compound, case, method, remark, "mean ICOHP of the intact Pt–Pt back bonds before modification, for surface Pt bonded to 1 O of the added atoms [eV]", final-state average ICOHP of the unbroken back bonds to Pt of surface Pt atoms having 1 added O neighbors [eV]
"initially bare Pt(111), after adsorbing 5.0 O per nm²", 0.80 nm² cell, r2SCAN+rVV10, from a provisional projection; r2SCAN+rVV10's magnetism here may be an artefact, -1.08, -0.98